Simulation summary

compound; symmetry; case; experimental value; functional; remark; result
AgBPb2S4; I-42m; gap: HSE06, wavelength: 589, thickness: 500; -; r2SCAN+rVV10 with independent particles and HSE06's gap, where absorption reaches 1 per μm; -; photon energy at which absorption reaches 1 per μm 0.63 eV
C19F5Tl; P1; nonmagnetic calculation; -; r2SCAN+rVV10; -; volume 10.9 Å³/atom
Ga2Mn5O12Pt; Immm; -; -; r2SCAN; the magnetic order is undecided; lead of parallel spins over the best other order -2 meV per magnetic atom
Si3TeO8; C2; -; -; r2SCAN; -; volume 15.3 Å³/atom
EuF7HfLi; Cmcm; -; -; r2SCAN; -; volume 12.9 Å³/atom
half-Heusler HfRhSb; -; -; -; HSE06; -; calculated band gap 1.47 eV
Co2Hf5O12; C2/m; -; -; PBE; -; magnetic moment 0.00 μB/atom
BiPd4Sb12; P1; -; -; r2SCAN; -; bulk modulus 69 GPa
CrN2Si; I-42d; -; -; r2SCAN+rVV10; -; volume 10.4 Å³/atom
InPtY; P-62m; nonmagnetic calculation; -; r2SCAN; -; bulk modulus 110 GPa
γ-BrCu; -; -; cohesive energy 132.8 kcal/mol; AFQMC on cohesion (with the RPA's size correction); -; "cohesive energy by AFQMC 3.00 eV per atom; share of the cohesive energy that comes from correlation 43 %"
EuH2LuO4; P2_1/m; -; -; r2SCAN+rVV10; -; calculated band gap 0.32 eV
Na3SbS4; I-42m; -; -; r2SCAN; -; formation energy -0.91 eV/atom
LaMnSi2; Cmcm; -; -; PBEsol; -; "density 5.78 g/cm³; states at Fermi level 0.40 per eV per atom"
Li3CuS2; Pn-3m; -; -; HSE06; -; calculated band gap 2.71 eV
Fe5O8; C2/m; -; -; r2SCAN; -; volume 10.7 Å³/atom
Si3(NH3)Cl11N; P3; -; -; r2SCAN+D4; -; formation energy -1.06 eV/atom
YbNiSi2; Cmcm; -; -; r2SCAN; -; formation energy -0.67 eV/atom
Rb2NaAg2O4; Cmcm; -; -; r2SCAN; -; "density 4.42 g/cm³; energy above competing phases 17 meV/atom; cohesive energy 3.08 eV/atom"
Mn5O8; R-3; double counting: following, kelvin: 600; -; PBEsol+DMFT at 600 K; -; magnetic ions' share of the states at the poorer edge of that gap 59 %
NaPdTl; Fmmm; -; -; r2SCAN; -; magnetic moment 0.00 μB/atom
MnNi4O5; I4/mmm; -; -; r2SCAN+U; -; calculated band gap 1.89 eV
HfLi2MgO4; I-4m2; -; -; HSE06; -; calculated band gap 5.25 eV
MgO6Ru2; P4_2/mnm; -; -; r2SCAN; -; volume 10.6 Å³/atom